DFT results

[a tunnelling model on r2SCAN (VASP, relaxed, k points: 4)] Ga for Si in plane 3 (site 1, with 4 Si as neighbours) at a contact of amorphous Ti0.50Si0.50 on Si, sample 11: common logarithm of the specific contact resistance ρ_c in Ω·cm² = -9.09
[PET-MAD (a learned potential)] Ru Σ7(0001) twist GB with O_i at site 1: ΔE_seg per defect = -1.13 eV, grain-boundary energy γ_GB = 0.684 J/m^2, excess volume ΔV/A = 0.214 angstrom
[HSE06 with spin–orbit coupling] antimony substituted for silicon at site 1 (next to 1 Ge and 3 Si) in atomic plane 4 of wide sample 6 of an amorphous Ti0.50(Si,Ge)0.50 contact on Si0.5Ge0.5: dopant segregation energy referenced to the bulk = -0.755 eV, shift in the Schottky barrier for electrons = -0.468 eV
[r2SCAN (VASP)] O/Re(0001) after exposure to 1000 L of O2 at 450 K: E_ads of the last O atoms = -3.30 eV, integral adsorption energy per O atom = -3.52 eV